LaNb7O19 (P321) | r²SCAN | position of the strongest infrared absorption band: 151 cm^-1 | integrated molar absorption coefficient of the strongest IR band: 4646 km/mol | IR intensity summed over all modes: 58650 km/mol | frequency of the highest polar LO mode: 976 cm^-1
(H3O)BF4 (P-1) | r2SCAN+rVV10 | F_vib including zero-point energy at 50 K: 161 meV per atom | F_vib including zero-point energy at 100 K: 159 meV per atom | F_vib including zero-point energy at 200 K: 151 meV per atom | F_vib including zero-point energy at 298 K: 138 meV per atom | F_vib including zero-point energy at 600 K: 72 meV per atom | F_vib including zero-point energy at 1000 K: -60 meV per atom
K4OBr2 (I4/mmm) | r2SCAN+rVV10 | rms atomic displacement of potassium per Cartesian direction at 298 K: 0.194 Å | rms atomic displacement of oxygen per Cartesian direction at 298 K: 0.127 Å | rms atomic displacement of bromine per Cartesian direction at 298 K: 0.176 Å
Ba3Zn2P4 (C2/m) | r2SCAN+rVV10 | average frequency weighted by the Ba partial VDOS: 90 cm^-1 | average frequency weighted by the Zn partial VDOS: 132 cm^-1 | average frequency weighted by the P partial VDOS: 224 cm^-1
RbDyZnTe3 (Cmcm) | r2SCAN+rVV10 | average frequency weighted by the Rb partial VDOS: 68 cm^-1 | average frequency weighted by the Dy partial VDOS: 92 cm^-1 | average frequency weighted by the Zn partial VDOS: 128 cm^-1 | average frequency weighted by the Te partial VDOS: 100 cm^-1
Sr4V4O11 (Pm) | r2SCAN+U and HSE06 | frequency of the highest polar LO mode: 788 cm^-1
Cu5Si (P-62m) | r²SCAN | phonon energy at which the cumulative resistivity at 77 K reaches 50% of its total: 15 meV
BaAl4S7 (Pmn21), at 600 K | r²SCAN | κ_L,a: 0.57 W/mK | κ_L along b: 0.74 W/mK | lattice thermal conductivity along the c axis: 0.93 W/mK